First-principles data

r2SCAN predicts that Li7In2 (space group P-3m1) has a mean Bader charge (Li) of 0.84 e and a mean Bader charge (In) of -2.94 e. r²SCAN + SOC predicts that Ni2Pd5Pt2 (space group C2/m) has a magnetic anisotropy constant of 1.23 MJ/m³, a magnetic anisotropy energy of 0.49 meV per magnetic atom, a magnetic anisotropy field of 7.8 T, a magnetic hardness parameter of 3.14, a bound on the energy product of 31 kJ/m³ and a spin magnetisation of 0.40 T.